We ran r²SCAN+rVV10 on WCl5 adsorbed on fluorinated rutile TiO2(110), with 5.2 terminal F and 5.2 bridging F per nm² (coverage 0.87 per nm², intact) (remark: a self-trapped state could be lower; the gap nearly closes, so it's sensitive to the cell and method; the surface is metastable, as it has a lower form) and found that its adsorbate net charge from Bader analysis is 0.65 e, its change in vacuum level on adsorption is -1.10 eV and its unsigned net spin moment of the adsorbate by Hirshfeld population analysis is 0.16 μ_B.
When Mo(PF3)6 adsorbed on the Mo(110) surface precovered with 1.7 × 10^14 PF3/cm² (1.75 nm² surface supercell) is calculated with rev-vdW-DF2, the q_ads (Bader) is -0.13 e, the work function change upon adsorption, ΔΦ is -0.27 eV and the maximum harmonic vibrational wavenumber of the adsorbate is 910 cm⁻¹.
When cyclo[CCHCHCHCH] adsorbed on Ni-terminated δ-Ni2Si(100) (axes b < a < c) precovered with 15.3 Si per nm² (1.05 nm² cell) is calculated with rev-vdW-DF2, the q_ads (Bader) is -1.30 e, the work function change upon adsorption, ΔΦ is -0.29 eV and the maximum harmonic vibrational wavenumber of the adsorbate is 3127 cm⁻¹.
We ran r²SCAN+rVV10 on Mo(CO)6 adsorbed on bare GaN(10-10) (coverage 1.01 per nm², intact) and found that its adsorbate net charge from Bader analysis is -0.26 e and its change in vacuum level on adsorption is -0.33 eV.
We ran rev-vdW-DF2 on the Ni(CH2CHCH2) adsorbate on the silicon-terminated (111) face of NiSi2 already covered by 7.8 additional silicon atoms per square nanometer (1.15 nm² surface supercell) (remark: the surface itself rearranges) and found that its q_ads (Bader) is -0.72 e, its work function change upon adsorption, ΔΦ is -0.26 eV and its maximum harmonic vibrational wavenumber of the adsorbate is 3109 cm⁻¹.
We ran rev-vdW-DF2 on H2 adsorbed at Ir(111) with 2.5 nm⁻² of pre-adsorbed Me-amd (1.61 nm² cell, Me-amd: N,N'-dimethylacetamidinate) and found that its q_ads (Bader) is -0.01 e, its work function change upon adsorption, ΔΦ is 0.01 eV and its maximum harmonic vibrational wavenumber of the adsorbate is 4218 cm⁻¹.
When Al(C2H5) adsorbed on the Al/Ru termination of RuAl(110) is calculated with rev-vdW-DF2, the q_ads (Bader) is 1.05 e, the ΔΦ upon adsorption (1 adsorbate per 1.01 nm²) is -0.28 eV and the maximum harmonic vibrational wavenumber of the adsorbate is 2989 cm⁻¹.
We ran rev-vdW-DF2 on CH2CHCC adsorbed on Rh(100) and found that its q_ads (Bader) is -0.55 e, its ΔΦ upon adsorption (1 adsorbate per 1.16 nm²) is -0.37 eV and its maximum harmonic vibrational wavenumber of the adsorbate is 3030 cm⁻¹.